Calculated properties

Task: estimate the MEAM (force field) result for monoclinic Pd$_5$Cu$_2$ (C2/m) (+5.4% shear deformation between [100] and [010]).
Answer: energy relative to the unstrained cell 10.31 meV/atom and shear stress 4.494 GPa

Task: estimate the PBEsol result for AgAu2Sn (Pmm2).
Answer: volume 18.4 Å³ per atom

Task: estimate the PBEsol result for PdNiGeSi (Pm).
Answer: shortest distance from Ni to its first shell of neighbours 2.374 Å and longest distance from Ni to its first shell of neighbours 2.880 Å

Task: estimate the PBE+U result for monoclinic LiGd$_2$RuO$_6$ (P2$_1$/c).
Answer: volume 11.8 Å³ per atom

Q: What does PBE+D3(BJ) give for trigonal ordered In$_{0.5}$Ga$_{0.5}$S (P$\bar{3}$m1) ((0001) in-plane biaxial strain of -0.75%)?
A: The strain normal to the (0001) plane is 0.452 %.

Task: estimate the rev-vdW-DF2 result for Nb4MoCN4 (R3m) (at 7.5 GPa).
Answer: calculated band gap 0.00 eV

Task: estimate the PBE+D3(BJ) result for monoclinic HfZrI$_4$Cl$_4$ (P2).
Answer: shear modulus (Hill average) 5.72 GPa and Young's modulus (Hill average) 14.49 GPa

Q: What does rigid-ion Morse (force field) give for rutile TiO2 (P42/mnm)?
A: The energy relative to the Pbcn structure is -33.14 meV/atom.

Q: What does r2SCAN give for NbMn (Cmmm)?
A: The calculated band gap is 0.00 eV.

Q: What does SevenNet-l3i5 (machine-learned potential) give for CaSc2SnO6 (R-3)?
A: The shear modulus (Hill average) is 65.09 GPa, the Young's modulus (Hill average) is 165.7 GPa, the elastic constant C11 is 238.8 GPa, the elastic constant C12 is 93.71 GPa, the elastic constant C13 is 59.95 GPa and the elastic constant C33 is 199.1 GPa.

Q: What does PBEsol give for trigonal BaZn$_2$F$_6$ (P$\bar{3}$m1)?
A: The mean electron mass is 0.61 electron masses.

Q: What does PBE give for orthorhombic In$_2$Ga$_2$SeTe$_3$ (Fmm2) (at p = 4.5 GPa)?
A: The volume is 26.2 Å³ per atom.

Q: What does PBE give for fluorite-type silicon(IV) oxide (Fm$\bar{3}$m)?
A: The energy relative to the P41212 structure is 1222 meV/atom.

Q: What does PET-OMAD-S (machine-learned potential) give for monoclinic WGeSi (C2/m) (remark: without LO-TO splitting)?
A: The top optical phonon is 403 cm⁻¹.

Task: estimate the rev-vdW-DF2 result for tetragonal ordered Ge$_{0.5}$Sn$_{0.5}$O (P4mm).
Answer: volume 16.0 Å³ per atom

Q: What does PBEsol give for a sheet of Nb3S5Se?
A: The energy of formation is -1.08 eV per atom.